Calculated properties

[r2SCAN+rVV10] MoNi3 (Pm-3n): formation energy = 0.0 eV/atom
[PBEsol] CoGe2 (Cmce), +1.5% biaxial strain in the (001) plane: lowest optical phonon frequency at Γ (imaginary shown as negative) = 109.2 1/cm
[HSE06] CsRbGeCl4 (I4mm), +2% uniaxial deformation along [110] (remark: doubtful: two programs disagree under PBEsol): lowest optical phonon frequency at Γ (imaginary shown as negative) = -130.7 1/cm
[r2SCAN+rVV10] HfZr4Se10 (P-3m1), +1% uniaxial strain along [11-20]: lowest optical phonon frequency at Γ (imaginary shown as negative) = 13.52 1/cm